DFT results

With r2SCAN+rVV10 with HSE06 band edges, we obtain for C2/m NbAs2(20-1) on P-3m1 CaMg2N2(10-11) (remark: this method failed a lab check: a barrier's change between two metals on one substrate) an electron barrier height of 2.75 eV and a hole barrier height of 0.560 eV.
With r2SCAN+rVV10 with HSE06 band edges, we obtain for ZnCr2O4(100) covered by Al(100) (remark: this method failed a lab check: a barrier's change between two metals on one substrate) an electron barrier height of 1.83 eV and a hole barrier height of 2.43 eV.
Calculations on V3Ge on Ge(111) with r2SCAN with HSE06 band edges yield an electron barrier height of 0.582 eV and a hole barrier height of 0.0702 eV.
With r2SCAN+rVV10 with HSE06 band edges, we obtain for Sc2Se3(001) covered by Ni3Sn4(100) (remark: this method failed a lab check: a barrier's change between two metals on one substrate) an electron barrier height of 0.302 eV and a hole barrier height of 0.947 eV.
With r2SCAN+rVV10 with HSE06 band edges, we obtain for Cu2GeSe3(010) covered by Ti2AlC(0001) (remark: this method failed a lab check: a barrier's change between two metals on one substrate) an electron barrier height of -0.170 eV and a hole barrier height of 0.653 eV.
Calculations on Sn(100) on a wurtzite-structured ZnO(10−10) substrate with r2SCAN+rVV10 with HSE06 band edges yield an electron barrier height of -0.211 eV.
Calculations on K3As(10-10) covered by ZrTe2(0001) with r2SCAN+rVV10 with HSE06 band edges (remark: this method failed a lab check: a barrier's change between two metals on one substrate) yield an electron barrier height of 0.350 eV and a hole barrier height of 0.379 eV.
With r2SCAN+rVV10 with HSE06 band edges, we obtain for Si3Ge(110) [diamond structure (100)] covered by ScSb(100) (remark: this method failed a lab check: a barrier's change between two metals on one substrate) an electron barrier height of 0.592 eV and a hole barrier height of 0.232 eV.
With r2SCAN+rVV10 with HSE06 band edges, we obtain for ML PtS2 on a NiSi2(111) electrode (remark: this method failed a lab check: a barrier's change between two contacts, against spectra) an electron barrier height of 0.956 eV and a hole barrier height of 1.69 eV.
Calculations on cubic CdSe(110) covered by Bi2Ir2O7(110) with r2SCAN+rVV10 with HSE06 band edges (remark: this method failed a lab check: a barrier's change between two metals on one substrate) yield an electron barrier height of 0.378 eV and a hole barrier height of 1.01 eV.
Calculations on cubic ZnS(110) covered by Pt(110) with r2SCAN+rVV10 with HSE06 band edges (remark: this method failed a lab check: a barrier's change between two metals on one substrate) yield an electron barrier height of 1.30 eV and a hole barrier height of 2.11 eV. In the lab, Pt on ZnS shows a Schottky barrier for electrons of 1.84 eV (300 K, n-type).
With r2SCAN+rVV10 with HSE06 band edges, we obtain for P63/mmc Ta3AlC2(0001) on Fd-3m CoCr2O4(111) (remark: this method failed a lab check: a barrier's change between two metals on one substrate) an electron barrier height of 1.72 eV and a hole barrier height of 2.13 eV.
Calculations on RbYS2(10-14) covered by Ti3AlN(110) with r2SCAN+rVV10 with HSE06 band edges (remark: this method failed a lab check: a barrier's change between two metals on one substrate) yield an electron barrier height of 0.677 eV and a hole barrier height of 2.54 eV.
Calculations on BAs(111)B covered by Pb(111), lattice match 2 with r2SCAN+rVV10 with HSE06 band edges (remark: this method failed a lab check: a barrier's change between two metals on one substrate) yield an electron barrier height of 1.61 eV and a hole barrier height of 0.144 eV.
With r2SCAN+rVV10 with HSE06 band edges, we obtain for CdP2(100) covered by Li(100) (remark: this method failed a lab check: a barrier's change between two metals on one substrate) an electron barrier height of 0.624 eV and a hole barrier height of 1.49 eV.
With r2SCAN+rVV10 with HSE06 band edges, we obtain for RbCaF3(110) covered by Mo(110), lattice match 2 (remark: this method failed a lab check: a barrier's change between two metals on one substrate) an electron barrier height of 2.78 eV and a hole barrier height of 5.93 eV.
With r2SCAN+rVV10 with HSE06 band edges, we obtain for Sr2GeSe4(010) covered by Ag(111) (remark: this method failed a lab check: a barrier's change between two metals on one substrate) an electron barrier height of 1.01 eV and a hole barrier height of 1.62 eV.
With r2SCAN+rVV10 with HSE06 band edges, we obtain for SrCaSi(101) covered by Pa(101), lattice match 3 (remark: this method failed a lab check: a barrier's change between two metals on one substrate) an electron barrier height of 0.0198 eV and a hole barrier height of 0.822 eV.
Calculations on Tl(0001) on a thortveitite-structured Sc2Si2O7(110) substrate with r2SCAN+rVV10 with HSE06 band edges yield an electron barrier height of 1.54 eV.
Calculations on ML GaS on a Ca2N electrode with r2SCAN+rVV10 with HSE06 band edges (remark: this method failed a lab check: a barrier's change between two contacts, against spectra) yield an electron barrier height of 0.292 eV and a hole barrier height of 2.98 eV.
Calculations on I4/mmm In(101) on Pnma ScAlO3(110) with r2SCAN+rVV10 with HSE06 band edges (remark: this method failed a lab check: a barrier's change between two metals on one substrate) yield an electron barrier height of 2.49 eV and a hole barrier height of 4.05 eV.
Calculations on Fm-3m Au(110) on C2/c ZrMo2O8(001), fit 2 with r2SCAN+rVV10 with HSE06 band edges (remark: this method failed a lab check: a barrier's change between two metals on one substrate) yield an electron barrier height of 0.360 eV and a hole barrier height of 3.97 eV.
Calculations on ML PdS2 on an Os(0001) electrode with r2SCAN+rVV10 with HSE06 band edges (remark: the sheet didn't stay whole; this method failed a lab check: a barrier's change between two contacts, against spectra) yield an electron barrier height of 0.522 eV and a hole barrier height of 1.71 eV.
With r2SCAN+rVV10 with HSE06 band edges, we obtain for Fm-3m TiN(100) on P-3m1 Ge2As2Te5(0001) (remark: this method failed a lab check: a barrier's change between two metals on one substrate) an electron barrier height of -0.121 eV and a hole barrier height of 0.572 eV.
With r2SCAN+rVV10 with HSE06 band edges, we obtain for HfO2(010) (Pbca) covered by In(001) (remark: this method failed a lab check: a barrier's change between two metals on one substrate) an electron barrier height of 1.44 eV and a hole barrier height of 4.57 eV.
With r2SCAN+rVV10 with HSE06 band edges, we obtain for ML MoTe2 on a Ti2CCl2 electrode (remark: this method failed a lab check: a barrier's change between two contacts, against spectra) an electron barrier height of 0.845 eV and a hole barrier height of 0.531 eV.
With r2SCAN+rVV10 with HSE06 band edges, we obtain for P63/mmc Zr3Al3C5(0001) on C2/m Zn2V2O7(110) (remark: this method failed a lab check: a barrier's change between two metals on one substrate) an electron barrier height of 0.306 eV and a hole barrier height of 3.15 eV.
With r2SCAN+rVV10 with HSE06 band edges, we obtain for Lu2WO6(100) covered by ZrB2(11-20) (remark: this method failed a lab check: a barrier's change between two metals on one substrate) an electron barrier height of 0.410 eV and a hole barrier height of 4.33 eV.
With r2SCAN+rVV10 with HSE06 band edges, we obtain for La2Si2O7(001) covered by LaZn5(10-10) (remark: this method failed a lab check: a barrier's change between two metals on one substrate) an electron barrier height of 1.81 eV and a hole barrier height of 5.14 eV.
With r2SCAN+rVV10 with HSE06 band edges, we obtain for Cu(111) on SiO2(0001) (quartz structure) an electron barrier height of 2.49 eV. Measurements on Cu on SiO2 (amorphous) find a Schottky barrier for electrons of 3.8 eV (typical value).
With r2SCAN with HSE06 band edges, we obtain for NiAs/Ga2AsSb(110) (remark: this method failed a lab check: a barrier's change between two contacts on one III–V crystal; this method failed a lab check: a barrier's change between two nitrides or other such compounds on Si or Ge) an electron barrier height of 0.164 eV and a hole barrier height of 0.247 eV.
With r2SCAN with HSE06 band edges, we obtain for Mo3Si on GaAs(110) (remark: this method failed a lab check: a barrier's change between two contacts on one III–V crystal; this method failed a lab check: a barrier's change between two nitrides or other such compounds on Si or Ge) an electron barrier height of 0.634 eV and a hole barrier height of 0.591 eV.